| Compound | Symmetry | System | Functional | Remark | Result |
|---|---|---|---|---|---|
| 2H-molybdenum disulphide | P63/mmc, No. 194 | molybdenum-site boron (B_Mo) | r2SCAN+rVV10 with HSE06 band edges | this method missed its lab check | highest stable charge 0.00 e; lowest stable charge -2 e |
| beta-silicon nitride | P63/m, No. 176 | silicon-site beryllium (Be_Si) | DD-RSH-CAM | a further charge may be stable | highest stable charge 0.00 e; lowest stable charge -2 e |
| rhombohedral aluminium fluoride | - | aluminum-site nickel (Ni_Al) | DD-RSH-CAM | a further charge may be stable; this method missed its lab check | highest stable charge 1 e; lowest stable charge -1 e |
| Cu2O | Pn-3m | Bi on Cu's site | HSE06 | a charge may not be stable | highest stable charge 2 e; lowest stable charge -1 e |
| 3C-SiC | F-43m | interstitial Li | HSE06 | a lower state may be missing; this method missed its lab check | highest stable charge 1 e; lowest stable charge 0.00 e |
| zinc-blende indium(III) phosphide | - | indium-site zirconium (Zr_In) | HSE06 | a further charge may be stable; this method missed its lab check | highest stable charge 1 e; lowest stable charge 0.00 e |
| monoclinic hafnia | - | hafnium-site tantalum (Ta_Hf) | r2SCAN with HSE06 band edges | this method missed its lab check | highest stable charge 1 e; lowest stable charge -1 e |
| ordered Sc0.125Al0.875N | Cm, No. 8 | aluminum-site silicon (Si_Al), ordered compound, not a random alloy, Wyckoff site 4b, 4 × N at d_avg = 1.89 Å | DD-RSH-CAM | a lower state may be missing; a further charge may be stable; this method missed its lab check | highest stable charge 1 e; lowest stable charge -1 e |
| rutile SnO2 | P42/mnm | B on O's site | r2SCAN with HSE06 band edges | a further charge may be stable | highest stable charge 5 e; lowest stable charge 2 e |
| Re on Mo's site beside an adatom of H in free-standing monolayer 2H-MoTe2 | - | - | HSE06 | - | highest stable charge 2 e; lowest stable charge -1 e |
| ordered Hf0.5Zr0.5O2 | Cmmm, No. 65 | hafnium-site arsenic (As_Hf) | r2SCAN with HSE06 band edges | this method missed its lab check | highest stable charge 1 e; lowest stable charge -1 e |
| tetragonal stannous oxide | - | interstitial cobalt atom (Co_i) | HSE06 | a lower state may be missing; a further charge may be stable; this method missed its lab check | highest stable charge 1 e; lowest stable charge 0.00 e |
| zinc-blende ZnSe | F-43m | interstitial Si | r2SCAN with HSE06 band edges | a lower state may be missing; the guest may have taken a host atom's site | highest stable charge 4 e |
| wurtzite CdS | P63mc | W on Cd's site | r2SCAN+rVV10 with HSE06 band edges | a charge may not be stable; a further charge may be stable | highest stable charge 3 e |
| ZrO2 | P42/nmc | B on Zr's site | r2SCAN with HSE06 band edges | a further charge may be stable; this method missed its lab check | highest stable charge 3 e; lowest stable charge -1 e |
| h-boron nitride | - | boron-site ruthenium (Ru_B) | HSE06 | - | highest stable charge 1 e |
| tausonite (STO) | - | oxygen-site phosphorus (P_O) | DD-RSH-CAM | a further charge may be stable; this method missed its lab check | highest stable charge 5 e; lowest stable charge -1 e |
| YAl3N4 | Cm, No. 8 | yttrium-site magnesium (Mg_Y), ordered alloy | r2SCAN with HSE06 band edges | this method missed its lab check | highest stable charge 1 e; lowest stable charge -1 e |
| ferroelectric LN | R3c, No. 161 | lithium-site lanthanum (La_Li) | r2SCAN with HSE06 band edges | the carriers may be the host's own; a charge may not be stable; a further charge may be stable | highest stable charge 3 e |
| zinc-blende Ge0.5Si0.5 | F-43m, No. 216 | interstitial potassium atom (K_i) | HSE06 | a lower state may be missing; this method missed its lab check | highest stable charge 1 e; lowest stable charge 0.00 e |
| B-Nb2O5 | C2/c | interstitial Cu | r2SCAN with HSE06 band edges | a lower state may be missing; the carriers may be the host's own; a charge may not be stable | highest stable charge 5 e |
| ordered In0.125Al0.875N | Cm, No. 8 | nitrogen-site oxygen (O_N), ordered alloy, Wyckoff position 4b coordinated by 3 Al and 1 In atoms at 1.92 Å on average | HSE06 | a lower state may be missing; a further charge may be stable; this method missed its lab check | highest stable charge 1 e; lowest stable charge -1 e |
| beta-Ga2O3 | C2/m | As on O's site, on the 4i site with 3 Ga neighbours at a mean 1.87 Å | HSE06 | a further charge may be stable; not checked against measurements | highest stable charge 5 e; lowest stable charge -1 e |
| t-tellurium | - | interstitial titanium atom (Ti_i) | DD-RSH-CAM | a lower state may be missing; a further charge may be stable; this method missed its lab check | highest stable charge 2 e; lowest stable charge 0.00 e |
| 2H-tungsten disulphide | P63/mmc, No. 194 | tungsten-site gold (Au_W) | DD-RSH-CAM | a charge may not be stable | highest stable charge 1 e |
| ordered Ga0.125Al0.875N | Cm, No. 8 | gallium-site silicon (Si_Ga), ordered alloy | HSE06 | this method missed its lab check | highest stable charge 1 e; lowest stable charge 0.00 e |
| wurtzite aluminum nitride | P63mc, No. 186 | nitrogen-site sulfur (S_N) | DD-RSH-CAM | a further charge may be stable; this method missed its lab check | highest stable charge 1 e; lowest stable charge 0.00 e |
| cubic gallium(III) arsenide | - | gallium-site ruthenium (Ru_Ga) | r2SCAN with HSE06 band edges | - | highest stable charge 1 e |
| 2H-molybdenum diselenide | - | interstitial chlorine atom (Cl_i) | HSE06 | a lower state may be missing; this method missed its lab check | highest stable charge 1 e; lowest stable charge -1 e |
| YAG (yttrium aluminum garnet) | Ia-3d, No. 230 | interstitial zinc atom (Zn_i) | HSE06 | a further charge may be stable; a lower state may be missing; this method missed its lab check | highest stable charge 2 e; lowest stable charge 0.00 e |
| tetragonal PTO | P4mm, No. 99 | interstitial hydrogen atom (H_i) | HSE06 | a lower state may be missing | highest stable charge 1 e; lowest stable charge -1 e |
| diamond cubic silicon | - | gadolinium on a lattice site (Gd_Si) | r2SCAN with HSE06 band edges | this method missed its lab check | highest stable charge 1 e; lowest stable charge -1 e |